## non-crystalline SiO₂ carrying 4.1 OH per nm² of surface, Sn atom (in C2H6NSn; bonded to N, and to 3 O of the surface) of the adsorbed product of the step O-H* + (O)2Sn(NMe2)2* → (O)3Sn(NMe2)* + HNMe2 (earlier: Sn(NMe2)4 binds at O-H and loses NMe2 as HNMe2, then the grafted group loses NMe2 as HNMe2 to another O-H), adsorbate coverage of 0.69 per nm²
HSE06 ΔSCF on r2SCAN+rVV10 geometries results
remark: its lab check passed, but had no case like this; one small patch, and a learned potential made the glass; the surface is metastable, as it has a lower form; its calibration, in a metal, may not carry over; the product may have lower forms
core-level Sn 3d5/2 binding energy (from the vacuum level of the adsorbate-free surface, calibrated to one measured line): 493.57 eV

## pristine p(2×2)-reconstructed Si(100) with buckled dimers, Sn atom (in Cl2Sn; bonded to 2 Cl, and to Si of the surface) of reacted SnCl4 (split into Cl2Sn (on Si) and 2 × Cl (on Si)), adsorbate coverage of 0.85 per nm²
HSE06 ΔSCF on r2SCAN+rVV10 geometries results
remark: its lab check passed, but had no case like this; its calibration, in a metal, may not carry over; other products may be lower; less sure, as electrons probably drifted into a level that the hole pulls down
core-level Sn 3d5/2 binding energy (from the vacuum level of the adsorbate-free surface, calibrated to one measured line): 491.98 eV

## bare Ir(111), Sn atom (in Cl3Sn; bonded to 3 Cl, and to Ir of the surface) of reacted SnCl4 (split into Cl3Sn (on Ir) and Cl (on Ir)), coverage 0.98 per nm²
r2SCAN ΔSCF on r2SCAN+rVV10 geometries results
remark: its lab check passed, but had no case like this; its calibration, in a metal, may not carry over; other products may be lower
core-level Sn 3d5/2 binding energy (from the Fermi level, calibrated to one measured line): 485.42 eV

## hydroxylated alpha-phase Al₂O₃ (0001) with 15.3 × 10¹⁴ bridging OH groups per cm², Sn atom (bonded to 4 O, and to O of the surface) of intact adsorbed Sn(OMe)4, adsorbate coverage of 0.73 per nm²
PBEsol ΔSCF on r2SCAN+rVV10 geometries results
remark: its lab check passed, but had no case like this; its calibration, in a metal, may not carry over
core-level Sn 3d5/2 binding energy (from the vacuum level of the adsorbate-free surface, calibrated to one measured line): 491.19 eV

## rutile SnO₂(110) fluorinated to 4.7 bridging and 4.7 terminal F atoms nm⁻²
r2SCAN ΔSCF on r2SCAN+rVV10 geometries results
remark: its lab check passed, but had no case like this; its calibration, in a metal, may not carry over
core-level Sn 3d5/2 binding energy (interior line, about 7 Å deep, from the vacuum level, calibrated to one measured line): 494.68 eV

## amorphous SiO2 on rutile SnO2(101), mean line of the regular Sn atoms inside the rutile SnO2 in a stack
PBEsol ΔSCF on HSE06 geometries results
remark: one small model of the interface
core-level Sn 3d5/2 binding energy (from the valence band maximum of rutile SnO2, calibrated to one measured line): 484.79 eV

## Si-terminated bare CoSi₂(111) surface (outermost trilayer Si-Co-Si), Sn atom (in C6H18N3Sn; bonded to 3 N, and to Co and 2 Si of the surface) of reacted Sn(NMe2)4 (split into C6H18N3Sn (on Co and Si) and C2H6N (on Si)), adsorbate coverage of 0.91 per nm²
r2SCAN ΔSCF on r2SCAN+rVV10 geometries results
remark: its lab check passed, but had no case like this; its calibration, in a metal, may not carry over; other products may be lower
core-level Sn 3d5/2 binding energy (from the Fermi level, calibrated to one measured line): 486.07 eV